{"compound": "In₅Zr₄Sc", "space_group": "P4/mmm", "system": "neutral carbon at an interstitial site, 40 atoms/cell", "method": "DFT-PBEsol", "electronic DOS in a window of about ±0.4 eV centered on the Fermi energy [states/eV per atom]": 0.690}
{"compound": "AlGa₂PAs₂", "space_group": "C2", "system": "lead dopant on an aluminum site, 1 out of 6", "method": "DFT (r2SCAN)", "substitution energy [eV]": 2.46}
{"compound": "PdPt₄Fe₅", "space_group": "P2/m", "method": "DFT (r2SCAN)", "incompressibility [GPa]": 208}
{"compound": "TiBaO₃(001) surface", "space_group": "C2/m", "system": "12.1 Å thick film", "method": "hybrid DFT (HSE06)", "calculated band-gap energy [eV]": 5.09, "experiment": "TiBaO3 (P4mm): band gap 3.3 eV (n-type)"}
{"compound": "NiCo₂Fe₄Mn₃", "space_group": "Pmmm", "method": "PET-OMat-S (machine-learned potential)", "incompressibility [GPa]": 72}
{"compound": "Sr4Ga12Al15Si", "space_group": "Imm2", "method": "MS-B86bl", "electronic DOS in a window of about ±0.4 eV centered on the Fermi energy [states/eV per atom]": 0.271}
{"compound": "Cu₈Se(100) surface", "space_group": "I4/mmm", "system": "7.8 Å thick film", "method": "DFT (LDA)", "remark": "doubtful", "electronic DOS in a window of about ±0.2 eV centered on the Fermi energy [states/eV per atom]": 0.284}
{"compound": "TaNa₃S₄", "space_group": "I4̄2m", "method": "SevenNet-0 (machine-learned potential)", "ΔE_f [eV/atom]": -1.13}
{"compound": "stannite SnZnCu₂S₄", "system": "mercury dopant on a zinc site, 1 out of 4", "method": "DFT (r2SCAN)", "unit-cell edge length a [angstrom]": 5.447, "length of lattice vector c [angstrom]": 10.88, "⟨d⟩ from the doped site to its 4 NNs [angstrom]": 2.543, "change in average atomic volume [%]": 1.911}
{"compound": "Ni₇PtGe₅Si₃", "space_group": "Pm", "system": "copper dopant on a nickel site (site 2 of 7), 1 out of 14", "method": "hybrid DFT (HSE06)", "electronic DOS in a window of about ±0.4 eV centered on the Fermi energy [states/eV per atom]": 0.233}
{"compound": "ScPdIn2", "space_group": "Cmcm", "system": "(001) surface, 3.6 Å film", "method": "DFT (r2SCAN)", "calculated band-gap energy [eV]": 0.00}
{"compound": "Al₂Au₄ScCa", "space_group": "R3̄m", "system": "neutral gold vacancy (10-fold site), 32 atoms/cell", "method": "r2SCAN+SOC", "electronic DOS in a window of about ±0.4 eV centered on the Fermi energy [states/eV per atom]": 0.387}
{"compound": "SnHgLa₄Mg₂", "space_group": "Pmmm", "method": "HISS", "volume [Å3/atom]": 30.9}
{"compound": "AgNbTaS₄", "space_group": "P3m1", "system": "2D slab, 2-layer", "method": "r2SCAN+D3(BJ)", "electronic DOS in a window of about ±0.2 eV centered on the Fermi energy [states/eV per atom]": 0.374}
{"compound": "AgCdY₁₀", "space_group": "I4/mmm", "method": "HSEsol", "electronic DOS in a window of about ±0.4 eV centered on the Fermi energy [states/eV per atom]": 1.187}
{"compound": "V₂Te₃", "system": "bismuth dopant on a tellurium site (site 1 of 3) in a sheet, 16.7% Bi doping", "method": "DFT (LDA)", "remark": "doubtful", "work function Φ [eV]": 4.77}